Calculated properties

According to r²SCAN+U, rhombohedral Na3Fe(SO4)3 (space group R-3) has an electron DOS mass m_de of 25 m₀, an effective density of states in the conduction band at 300 K of 3.2e+21 cm⁻³, a gap to the next-higher conduction band in the same spin channel of 0.00 eV, a separation between the spin-up and spin-down conduction band minima of 0.44 eV, a DOS effective mass m*_DOS (holes) of 17 m₀ and a N_v at 300 K of 1.8e+21 cm⁻³.

At the r²SCAN+rVV10 level, rhombohedral K3Bi3US8 (space group R-3m) shows an electron DOS mass m_de of 4.8 m₀, an effective density of states in the conduction band at 300 K of 2.6e+20 cm⁻³, a gap to the next-higher conduction band in the same spin channel of 0.00 eV, a hole eff. mass of 21 m₀, a DOS effective mass m*_DOS (holes) of 11 m₀ and a N_v at 300 K of 8.9e+20 cm⁻³.

According to r²SCAN+rVV10, orthorhombic K3Ga3As4 (space group Pnna) has an electron DOS mass m_de of 0.15 m₀, an effective density of states in the conduction band at 300 K of 1.4e+18 cm⁻³, an energy distance from the lowest conduction band to the next of 0.20 eV, a hole eff. mass of 0.82 m₀, a DOS effective mass m*_DOS (holes) of 1.4 m₀ and a N_v at 300 K of 4.2e+19 cm⁻³.

At the r²SCAN+rVV10 level, monoclinic Pb2InBr5 (space group P21/c) shows an electron DOS mass m_de of 0.79 m₀, an effective density of states in the conduction band at 300 K of 1.8e+19 cm⁻³, an energy distance from the lowest conduction band to the next of 0.07 eV, a hole eff. mass of 1.0 m₀, a DOS effective mass m*_DOS (holes) of 1.0 m₀ and a N_v at 300 K of 2.5e+19 cm⁻³.